Calculated properties

DFT (PBEsol) predicts that a (110)-cut slab of intermetallic ZrPtZnIn (≈9-Å-thick layer) has a lattice parameter along the a axis of 4.629 Å, a b of 6.547 Å, an average nearest-neighbor distance of 2.726 Å and a thickness between the outermost atoms of 8.039 Å.
hybrid DFT (HSE06) gives As at the O position (5-fold site) in rhombohedral barium vanadium oxide (Ba3V2O8) in R-3m (substitution level 1/16) a lattice parameter along the a axis of 6.130 Å, a cell length c of 21.37 Å, a mean separation between the doped site and its nearest neighbour (NN) of 2.331 Å and a volume change per atom of 8.874 %.
DFT (r2SCAN) predicts that cubic SiO2 in Fd-3m has a lattice parameter along the a axis of 7.403 Å, a mass density of 1.967 g cm⁻³, an average nearest-neighbor distance of 1.603 Å and an average bond length from Si to its 4 closest atoms of 1.603 Å. Experiment gives SiO2 (Fd-3m) a = 7.12 Å (cristobalite (C9 type)) and a density of 2.2 g/cm³ (β-cristobalite (high), high-temperature phase).
r2SCAN+rVV10 gives Ga at the Mo position in 2H-MoS2 (substitution level 1/8) a lattice parameter along the a axis of 3.218 Å, a cell length c of 12.26 Å, a doped-site bond distance d_avg, averaged over the 6 nearest neighbours of 2.439 Å and a volume change per atom of 1.390 %.
r2SCAN+D3(BJ) predicts that La at the Zr position in orthorhombic zirconium tin selenide (ZrSnSe4) in Cmc21 (substitution level 1/6) has a lattice parameter along the a axis of 3.883 Å, a b of 15.36 Å, a cell length c of 10.90 Å, a doped-site bond distance d_avg, averaged over the 8 nearest neighbours of 3.041 Å and a volume change per atom of 2.208 %.
hybrid DFT (HSE06) predicts that Re at the Ge position in thortveitite-type Sc2Ge2O7 in C2/m (substitution level 1/6) has a lattice parameter along the a axis of 6.501 Å, a b of 8.793 Å, a cell length c of 4.954 Å, a doped-site bond distance d_avg, averaged over the 4 nearest neighbours of 1.893 Å and a volume change per atom of 1.187 %.
hybrid DFT (HSE06) gives fluorite CeO2 a lattice parameter along the a axis of 5.394 Å, a mass density of 7.282 g cm⁻³, an average nearest-neighbor distance of 2.336 Å and a shortest interatomic distance of 2.336 Å. In the lab, it shows a = 5.412 Å (cubic) and a density of 7.13 g/cm³ (298 K).
DFT (r2SCAN) predicts that V substituting for Mo (next to 6 Mo and 2 Nb) in NbW3Mo8 in Cmmm (4.17% V) has a lattice parameter along the a axis of 4.478 Å, a b of 9.474 Å, a cell length c of 8.934 Å, a doped-site bond distance d_avg, averaged over the 8 nearest neighbours of 2.729 Å and a volume change per atom of -0.562 %.
DFT (r2SCAN) predicts that tetragonal barium lanthanum oxide (Ba4LaO5) in I4 has a lattice parameter along the a axis of 8.617 Å, a cell length c of 5.456 Å, a mass density of 6.298 g cm⁻³, an average nearest-neighbor distance of 2.574 Å and an average bond length from La to its 5 closest atoms of 2.476 Å.
hybrid DFT (HSE06) gives cubic francium sodium iron chloride (Fr2NaFeCl6) in Fm-3m a lattice parameter along the a axis of 10.53 Å, a mass density of 4.191 g cm⁻³, an average nearest-neighbor distance of 2.717 Å and a shortest interatomic distance of 2.406 Å.
DFT (r2SCAN) gives tetragonal intermetallic Pd5Ni in P4/mmm a lattice parameter along the a axis of 2.756 Å, a cell length c of 11.30 Å, a mass density of 11.44 g cm⁻³, an average nearest-neighbor distance of 2.663 Å and a shortest interatomic distance of 2.570 Å.
DFT (r2SCAN) predicts that tetragonal palladium bismuth arsenide (Pd5BiAs) in P4/mmm has a lattice parameter along the a axis of 4.062 Å and a cell length c of 7.232 Å.